orthorhombic Y₇Ir₂Se₂ [Imm2, no. 44] was studied in r²SCAN+rVV10, where its flat-surface solar absorptance equals 52 %, its negative of the ratio of the real to the imaginary part of the permittivity at 633 nm equals 0.00, its R(633 nm) equals 45 %, its visible light transmission (VLT) at 10 nm film thickness equals 41 % and its reflectance contrast between polarisations at 633 nm equals 9 points.

Ge2Sb2Te3Se2 [P-3m1] was studied in vdW-DF-cx, where its volume equals 27.3 A^3/atom.

cubic Pb₂MgWO₆ [Fm3̄m, no. 225] was studied in DFT-HSE06, where its ε∞ equals 5.55, its frequency of the lowest Γ-point optical mode equals -122 1/cm and its highest optical phonon frequency for q → 0 including the nonanalytic term equals 867 1/cm.

tetragonal La₃YSb₂ [P4̄m2, no. 115] was studied in DFT-PBEsol, where its volume equals 31.0 A^3/atom.

Within r²SCAN+rVV10, ZrCu2Hg [Fm-3m] is found to have a ΔHf of -0.18 eV/atom.

monoclinic NaLiZnCl₄ [Pc, no. 7] was studied in DFT-r2SCAN, where its ε∞ equals 2.44.

Within r²SCAN+rVV10, orthorhombic Cs₂LiAsO₄ [Cmc2₁, no. 36] is found to have a density ρ of 4.68 g/cm³, an energy relative to competing phases of -12 meV per atom and a crystal binding energy relative to isolated atoms of 4.20 eV/atom.

rhombohedral Mg₂OsH₆ [R3̄, no. 148] was studied in DFT-r2SCAN, where its density ρ equals 5.54 g/cm³ and its crystal binding energy relative to isolated atoms equals 3.24 eV/atom.